Calculated properties

Crystal	Space group	System	Theory	Remark	Result	observed
KLiZnTe2	I-4m2	-	r2SCAN+D3(BJ)-ATM	-	electron effective mass 0.20 mₑ	-
Fe8Al2Si	C2/m	(100) surface, 15.0 Å film	N12	-	work function φ 3.91 eV	-
VWMoRu	F-43m	Hf substituting for V, 1 in 8	GGA-PBEsol	-	near-Fermi-level density of states (DOS, window half-width ≈ 0.4 eV) 0.947 states/eV per atom	-
SnGe2Si4	P1	Tl substituting for Sn (next to 1 Ge, 1 Si and 2 Sn), 1 in 4	SCAN	doubtful: it includes the strain energy of another functional's geometry	substitutional energy 0.18 eV	-
Sb2SeTe2	P2/m	-	r2SCAN+D3(BJ)	-	E_form -0.16 eV atom⁻¹	-
RbHS	R3m	-	PET-OMat-S (machine-learned potential)	-	E_form -0.79 eV atom⁻¹	RbHS (R-3m): formation enthalpy = -62.4 kcal/mol (298 K)
Nb3VMo2Al2	C2	-	BEEF-vdW	-	volume per atom 16.2 Å^3/atom	-
Sr2SbSnAs	P-1	neutral Sb vacancy defect, supercell size: 30 atoms	r²SCAN	-	displacement d_max of the most displaced host atom 0.317 Å	-